Simulation summary

rhombohedral Ti3HfCN3 (space group R3m), +2% (0001) biaxial strain; optB88-vdW; volume: 10.6 Å³ per atom
tetragonal ordered Sr0.5Ca0.5MnBi2 (space group P4mm); DFT-LDA (remark: not the ground state); volume: 25.8 Å³ per atom